{"formula": "Ag1 Na1 O7 Te2", "sg": "Imma, orthorhombic", "xc": "DFT-HSE06", "remark": "doubtful: it includes the strain energy of another functional's geometry", "Ag₂Te₂O₇–Na₂Te₂O₇ mixing energy (Imma endmembers as reference) [meV/atom]": -8.742}